Zn4SeS3 (Pmm2) by r2SCAN+rVV10 => net moment 0.0 μB per atom
Ni4AlSi3 (R3, No. 146) by DFT (r2SCAN) => density 6.39 g/cm³, energy above competing phases 39 meV/atom, cohesive energy 5.02 eV/atom, states at Fermi level 0.24 per eV per atom
YMg2In3 (Cmmm, No. 65) by DFT (r2SCAN) => product of λ and the phonons' mean square energy in r2SCAN, with any correction for spin-orbit coupling 74 meV², logarithmic mean energy of the phonons that couple in r2SCAN, with any correction for spin-orbit coupling 11.8 meV
ordered Mg0.75Zn0.25Se (P-43m, No. 215) by r2SCAN+rVV10 => net moment 0.0 μB per atom
Zr4PbC3 (R-3m, No. 166) by DFT (r2SCAN) => spin polarisation of the current, negative for the minority spin 0.00 %, lowest plasma frequency of any direction 3.08 eV, highest plasma frequency of any direction 4.51 eV, resistivity times mean free path 17.7 10⁻¹⁶ Ω m², resistivity times mean free path, along the best axis 14.6 10⁻¹⁶ Ω m², resistivity times mean free path, along the worst axis 31.2 10⁻¹⁶ Ω m²
Ge2Te3 (C2, No. 5) by r2SCAN+D4 => net moment 0.0 μB per atom
Y2BeO4 (Pnma) by r2SCAN+rVV10 => electrons' distance to the next band at their edge 0.49 eV, holes' least distance to the next band, among the states near their edge 0.00 eV, hole mass in the lightest direction 1.36 mₑ, hole mass in the heaviest direction 5.20 mₑ, distance from the holes' edge to the other spin's 0.00 eV, holes' distance to the next band at their edge 0.14 eV
LiBeP (P4/nmm, No. 129) by HSE06 with spin-orbit coupling where it matters, at 300 K => density-of-states mass of the holes in HSE06 1.61 mₑ
sodium metathioborate (R-3c, No. 167) by r2SCAN+rVV10 => net moment 0.0 μB per atom
SrAg2SnS4 (I222, No. 23) by Boltzmann equation in the hybrid HSE06 => mean width of the phonons, as a share of their frequency, at 300 K by the Boltzmann equation in HSE06 13.42 %
CaCdZn2Se4 (I-42m) by r2SCAN+rVV10, harmonic => lowest optical phonon at Γ (negative if imaginary) by r2SCAN 52 cm⁻¹, highest phonon at Γ without the LO shift by r2SCAN 254 cm⁻¹, lowest phonon among the waves that double the cell (negative if imaginary) by r2SCAN 28 cm⁻¹, most imaginary phonon (negative, or 0 if there is none) by r2SCAN 0 cm⁻¹, top of the phonon spectrum by r2SCAN 273 cm⁻¹, mean phonon frequency by r2SCAN 142 cm⁻¹
lithium metaplumbate (C2/c, No. 15) by Boltzmann equation in r2SCAN => mean width of the phonons, as a share of their frequency, at 300 K by the Boltzmann equation in r2SCAN 40.59 %
Pd4InGe (Pmc21) by r2SCAN, with independent particles => film's extinction coefficient k at 248 nm 1.82, film's refractive index n at 248 nm 1.83
W3Mn2 (P4/mmm, No. 123) by DFT (r2SCAN) => shear modulus 73 GPa, Young's modulus 197 GPa
InGeSe3 (P-31m, No. 162) by Boltzmann equation in r2SCAN+rVV10 => share of the lattice thermal conductivity that is tunnelling between modes at 300 K by the Boltzmann equation in r2SCAN 3.68 %, mean width of the phonons, as a share of their frequency, at 300 K by the Boltzmann equation in r2SCAN 1.90 %
SrBi2 (C2/m, No. 12) by r2SCAN+rVV10 => width of the hyperbolic range of photon energy 0.43 eV, chroma C* 1, lightness L* 77.6, redness a* 1, yellowness b* 1, least plasma energy over polarisations 1.53 eV
CuAu-I In0.5Al0.5As by DFT (r2SCAN) => density 4.75 g/cm³, energy above competing phases 14 meV/atom, cohesive energy 3.43 eV/atom
Mg3CdO4 (Cm) by HSE06, with r2SCAN's spin-orbit correction => theoretical band gap in the photodiode 3.38 eV
chalcopyrite CuGaTe2 (I-42d) by HSE06 with spin-orbit coupling where it matters, at 300 K => density-of-states mass of the electrons in HSE06 0.13 mₑ
dicalcium manganate (I41/acd, No. 142) by Meep, on r2SCAN with the gap of HSE06 => wire-grid extinction ratio at 248 nm 30.0 dB, wire-grid transmittance at 248 nm 46 %
CdNpO4 (Cmmm, No. 65) by DFT (r2SCAN) => shear modulus 41 GPa, Young's modulus 111 GPa
La2InGe2 (P4/mbm, No. 127) by DFT (r2SCAN) => phonon-limited resistivity at 300 K along the best direction in r2SCAN, with any correction for spin-orbit coupling 37.92 μΩ cm
Sc2ZrTe4 (C2/m, No. 12) by DFT (r2SCAN) => volume 29 Å³ per atom
YZr4N5 (I4/m) by DFT (r2SCAN) => shear modulus 158 GPa, Young's modulus 390 GPa
Cu3In(10-10) surface (P63/mmc, No. 194) by DFT (r2SCAN) => surface energy 1.0 J/m²
Na6Hf2O7 (C2/c) by DFT (r2SCAN) => density 5.32 g/cm³, energy above competing phases 48 meV/atom, cohesive energy 5.11 eV/atom
Ag2AsSe3 (Imm2, No. 44) by DFT (r2SCAN) => density 5.66 g/cm³, energy above competing phases 38 meV/atom, cohesive energy 2.80 eV/atom, states at Fermi level 0.47 per eV per atom
NbV2B4 (Immm, No. 71) by DFT (r2SCAN) => shear modulus 232 GPa, Young's modulus 549 GPa
Ta2CuGa3(11-20) surface (P63/mmc, No. 194) by DFT (r2SCAN) => work function 4.5 eV
Ag2ZnGeTe4 (I-4, No. 82) by r2SCANh => net moment 0.0 μB per atom
TcCuAl2 (Fm-3m, No. 225) by DFT (r2SCAN) => volume 13 Å³ per atom
Sc2BiSe(11-28) surface (P63/mmc, No. 194) by DFT (r2SCAN) => work function 3.5 eV